Task: estimate the TASK on r2SCAN+rVV10 geometries result for a short-circuited ZrN(111)/ZrO₂(001)/ZrN(111) capacitor with a polar Pca2_1 film and Zr-terminated electrodes (8-cation-layer film, NaCl-type ZrN coherently strained to it, single domain, atomically abrupt interfaces, cubic fluorite as the polarization reference) (remark: the same calculation in r2SCAN+rVV10 missed its lab check; the electrode is strained by up to 6.2%; a band edge is near the Fermi level in r2SCAN+rVV10, so carriers may spill into the film; includes any change in the interface's bonding).
Answer: change in the interfacial barrier E_C − E_F on ferroelectric switching (P away from minus toward the electrode) 0.62 eV

Q: What does r2SCAN+rVV10 give for a shorted capacitor of polar (Pca21) Hf0.5Zr0.5O2 (001) on W(110) and under Mo(110) (8 cation planes thick, ordered alloy, bcc W and bcc Mo strained to fit the film, abrupt single-domain model, polarization counted from cubic fluorite, at the bottom electrode) (remark: this method missed its lab check; sensitive to the k-mesh; includes any change in the interface's bonding)?
A: The change in the interfacial barrier E_C − E_F on ferroelectric switching (P away from minus toward the electrode) is -0.33 eV, the change in electron Schottky barrier height on polarization reversal, scaled to a thick film (P away from minus toward the electrode) is -0.32 eV and the effective interfacial screening length is -0.026 Å.

Task: estimate the PBEsol with a finer k-mesh on r2SCAN+rVV10 geometries result for a ferroelectric Pca2_1 HfO₂(001) film sandwiched between Ru(0001) electrodes under short-circuit conditions (film thickness: 8 cation planes, electrodes: hcp Ru strained to the film, interfaces: abrupt, single domain, P reference: cubic fluorite) (remark: the same calculation in r2SCAN+rVV10 missed its lab check; the electrode is strained by up to 6.4%; includes any change in the interface's bonding).
Answer: change in the interfacial barrier E_C − E_F on ferroelectric switching (P away from minus toward the electrode) -0.20 eV

Task: estimate the PBEsol on r2SCAN+rVV10 geometries result for tetragonal (P4mm) BaTiO₃(001) sandwiched between short-circuited Ir(001) electrodes (17 cation planes thick, ending in TiO2, fcc Ir strained to fit the film, abrupt single-domain model) (remark: the same calculation in r2SCAN+rVV10 missed its lab check; carriers spilled into the film in r2SCAN+rVV10, so barriers and fields reflect a pinned band edge, not the interface; includes any change in the interface's bonding).
Answer: change in the interfacial barrier E_C − E_F on ferroelectric switching (P away from minus toward the electrode) 0.59 eV

Q: What does TASK on r2SCAN+rVV10 geometries give for a short-circuited ZrB₂(0001)/Hf₀.₅Zr₀.₅O₂(001)/ZrB₂(0001) capacitor with a polar Pca2_1 film and Zr-terminated electrodes (monodomain ordered-alloy ferroelectric 8 cation layers thick, AlB₂-type ZrB₂ constrained to its in-plane lattice, abrupt interfaces, polarization with respect to Fm-3m fluorite) (remark: the same calculation in r2SCAN+rVV10 missed its lab check; includes any change in the interface's bonding)?
A: The change in the interfacial barrier E_C − E_F on ferroelectric switching (P away from minus toward the electrode) is 0.50 eV.

Task: estimate the PBEsol on r2SCAN+rVV10 geometries result for a ferroelectric Pca2_1 HfO₂(001) film sandwiched between Au(111) electrodes under short-circuit conditions (single-domain film of 8 cation layers, sharp interfaces, fcc Au electrodes strained to the film lattice, P relative to cubic fluorite) (remark: the same calculation in r2SCAN+rVV10 missed its lab check; an electrode reconstructed; includes any change in the interface's bonding).
Answer: change in the interfacial barrier E_C − E_F on ferroelectric switching (P away from minus toward the electrode) 0.00 eV

Q: What does RPBE on r2SCAN+rVV10 geometries give for a shorted TiC/BaTiO₃/TiC ferroelectric capacitor (tetragonal P4mm film, all layers (001)-oriented) (16 cation planes thick, ending in TiO2 below and BaO above, rock-salt TiC strained to fit the film, abrupt single-domain model, at the bottom electrode) (remark: the same calculation in r2SCAN+rVV10 missed its lab check; the electrode is strained by up to 8.2%; a band edge may be pinned at the Fermi level; sensitive to the k-mesh; carriers spilled into the film in r2SCAN+rVV10, so barriers and fields reflect a pinned band edge, not the interface; includes any change in the interface's bonding)?
A: The change in the interfacial barrier E_C − E_F on ferroelectric switching (P away from minus toward the electrode) is 0.81 eV.

Q: What does TASK on r2SCAN+rVV10 geometries give for tetragonal (P4mm) BaTiO₃(001) sandwiched between short-circuited Au(001) electrodes (17 cation planes thick, ending in BaO, fcc Au strained to fit the film, abrupt single-domain model) (remark: the same calculation in r2SCAN+rVV10 missed its lab check; includes any change in the interface's bonding)?
A: The change in the interfacial barrier E_C − E_F on ferroelectric switching (P away from minus toward the electrode) is 0.54 eV.

Task: estimate the r2SCAN+rVV10 result for a short-circuited TiN(111)/Hf₀.₅Zr₀.₅O₂(001)/TiN(111) capacitor with a polar Pca2_1 film and Ti-terminated electrodes (8 cation planes thick, ordered alloy, rock-salt TiN strained to fit the film, abrupt single-domain model, polarization counted from cubic fluorite, with 1/6 O removed for each outermost cation at its top interface, at the bottom electrode) (remark: this method missed its lab check; a band edge is near the Fermi level in r2SCAN+rVV10, so carriers may spill into the film; includes any change in the interface's bonding).
Answer: change in the interfacial barrier E_C − E_F on ferroelectric switching (P away from minus toward the electrode) 0.34 eV, change in electron Schottky barrier height on polarization reversal, scaled to a thick film (P away from minus toward the electrode) 0.39 eV and effective interfacial screening length 0.031 Å

Q: What does RPBE on r2SCAN+rVV10 geometries give for a ferroelectric Pca2_1 Hf₀.₅Zr₀.₅O₂(001) film sandwiched between Al(111) electrodes under short-circuit conditions (thickness = 8 cation planes, ordered alloy configuration, misfit strain applied to the fcc Al electrodes, abrupt interfaces and a single domain assumed, polarization w.r.t. nonpolar cubic fluorite) (remark: the same calculation in r2SCAN+rVV10 missed its lab check; the electrode is strained by up to 6.9%; includes any change in the interface's bonding)?
A: The change in the interfacial barrier E_C − E_F on ferroelectric switching (P away from minus toward the electrode) is -0.01 eV.

Task: estimate the RPBE on r2SCAN+rVV10 geometries result for a short-circuited WN(0001)/HfO₂(111)/WN(0001) capacitor with a polar Pca2_1 film and N-terminated electrodes (MFM stack with abrupt interfaces, single-domain FE of 6 cation layers, NiAs-type WN strained to the FE lattice, P counted from nonpolar cubic fluorite) (remark: the same calculation in r2SCAN+rVV10 missed its lab check; the electrode is strained by up to 5.0%; an electrode reconstructed; includes any change in the interface's bonding).
Answer: change in the interfacial barrier E_C − E_F on ferroelectric switching (P away from minus toward the electrode) -0.82 eV

Task: estimate the PBEsol on r2SCAN+rVV10 geometries result for a shorted capacitor of polar (Pca21) ZrO2 (001) between Nb(110) electrodes (8 cation planes thick, bcc Nb strained to fit the film, abrupt single-domain model, polarization counted from cubic fluorite) (remark: the same calculation in r2SCAN+rVV10 missed its lab check; includes any change in the interface's bonding).
Answer: change in the interfacial barrier E_C − E_F on ferroelectric switching (P away from minus toward the electrode) 0.24 eV